DFT results

r2SCAN gives PdPtAu (P4/nmm, No. 129) a formation energy from the elements of -0.04 eV/atom.